Crystal  Space group  Functional  Remark  GeSi2N4–HfSi2N4 mixing energy (Pm endmembers as reference) [meV/atom]
HfGeSi4N8  Pm  optB86b-vdW  doubtful: it includes the strain energy of another functional's geometry  14.65